As measured, Pb3Zn3V2TeO14 (P321) has a band gap of 3.68 eV (trigonal). At the HSE level, cheremnykhite (Pb3Zn3V2TeO14) shows a computed VBM–CBM gap of 4.25 eV.